Simulation summary

1. ZrMo2SiC4 (space group P3m1): PBEsol+DMFT largest lasting moment of a d shell in the paramagnet 0.123 μB, largest instantaneous moment of a d shell 1.717 μB, mass enhancement of the quasiparticles 1.050